DFT results

| Formula | Space group | Case | lab value | Theory | Total magnetic moment per atom [μB/atom] |
|---|---|---|---|---|---|
| ferric oxide | R-3c | (10-10) in-plane biaxial strain of +0.5% | unstrained Fe2O3 (γ, Fd-3m): saturation moment per atom 0.48 μB (per Fe8/3O4 formula unit) | GGA-PBEsol | 0.4 |
| IrRuCl6 | - | two-dimensional structure, +2% uniaxial strain along the shortest lattice vector | - | GGA-PBE | 0.1 |
| RbSrFeO3 | Cmce | - | - | r²SCAN | 0.0 |
| Co3Ni2Cu | P-3m1 | - | - | rSCAN | 1.1 |